Crystal; Symmetry; Case; Functional; Remark; Result; experimental value
Ba3CaRu2O9; P-3m1, trigonal; Fe(Ru), with 25% iron; DFT (PBEsol); doubtful: a missing or small moment may come from starting with too little spin, or none; degree of spin polarisation around EF -2.36 %; -
cubic perovskite BaMoO3; Pm-3m; Ge substituting for Mo, 25% Ge; HSE06 hybrid DFT; -; DOS near EF (about ±0.4 eV) 0.157 states/eV per atom; -
PdAu2In6; Immm; (001) surface, 6.9 Å film; DFT (PBEsol); -; work function Φ 4.35 eV; -
UV2O6; P-31m, trigonal; -; LDA+U; doubtful; "DOS near EF (about ±0.2 eV) 0.542 states/eV per atom; degree of spin polarisation around EF 99.56 %"; -
Ti7Al6; R-3m, rhombohedral; neutral V(Ti) (16-fold site), supercell of 52 atoms; HSE06 hybrid DFT; -; DOS near EF (about ±0.4 eV) 0.469 states/eV per atom; -
SnGe; Cm, monoclinic; neutral V(Ge) (next to 1 Ge and 3 Sn), supercell of 36 atoms, under tin-rich conditions; DFT (PBEsol); -; E_f 1.49 eV; -
Cd2Zn3Te5; R3m, rhombohedral; -; OFR2; -; "calculated largest spacing between adjacent energy levels near the Fermi level 0.959 eV; calculated electronic gap between occupied and empty levels 0.959 eV"; "Cd0.4Zn0.6Te (alloy, zinc blende, F-43m): optical gap = 1.7 eV (film, direct; thermally evaporated, annealed at 400 C in Ar, UV-VIS-NIR spectroscopy)"
Ni2SnAs; Pmmn, orthorhombic; In(Sn), 1 in every 8 substituted; N12; -; DOS near EF (about ±0.4 eV) 0.502 states/eV per atom; -
K2CdGeSe4; I-42m; -; MACE-MPA-0 (machine-learned potential); -; V/N 29.0 Å3/atom; -
ScTa4Fe5; P4/mmm, tetragonal; (110) surface plane, 4.3 Å slab; HISS; -; magnetization M 0.57 Bohr magnetons per atom; -
SnGe2SSe2; P3m1, trigonal; -; PET-OMat-S (machine-learned potential); -; "elastic tensor component C44 25.89 GPa; Poisson's ratio (Hill) 0.255"; -
InVCGe; -; sheet; r2SCAN meta-GGA; doubtful; work function Φ 3.84 eV; -